Computed values

## InAl7N8 [Cm], vanadium (V, which isn't a vacancy) on Al's site, an ordered alloy, on the 4b site with 4 N neighbours at a mean 1.90 Å, with chemical potentials relative to the elements of -2.51 eV for V and -3.06 eV for Al
r2SCAN with HSE06 band edges results
remark: not checked against measurements
formation energy with Fermi level at valence band top (charge +2): -2.76 eV
formation energy with Fermi level at valence band top (charge +1): -1.16 eV
formation energy with Fermi level at valence band top (charge 0): 1.32 eV
formation energy with Fermi level at valence band top (charge -1): 5.73 eV
formation energy with Fermi level at valence band top (charge -2): 11.18 eV
formation energy with Fermi level in mid gap: 1.11 eV

## W [Pm-3n], Sn migration by the vacancy mechanism, on W's site, paired with a vacancy of W
PBEsol on r2SCAN geometries results
remark: the same calculation in r2SCAN missed its lab check on differences between solutes
activation energy of diffusion with equilibrium vacancies: 6.18 eV
activation energy of diffusion at a fixed vacancy concentration: 2.43 eV

## a free-standing (001) film of 6 cation layers cut from monoclinic (P21/c) Hf0.5Zr0.5O2, Hf and Zr in alternate planes, 2×1 cell, bare, doped with 1 La for Hf and 1 interstitial H per 53 Å² cell, dopants in the middle layers
r2SCAN+rVV10 results
remark: not checked against measurements; its sign can depend on which middle layer the dopants took
change on doping in the vacuum-level step (face with the higher vacuum level before doping minus face with the lower vacuum level before doping): -0.23 eV

## α-cristobalite SiO2(101) with 4.9 single silanols per nm², reaction O-H* + ScCp3 → O-Sc(C5H5)2* + CpH (first ligand exchange), 1.63 nm² cell
r2SCAN+rVV10 results
remark: not checked against measurements; a ligand has slipped in that state
adsorption energy before reaction (negative if bound): -1.24 eV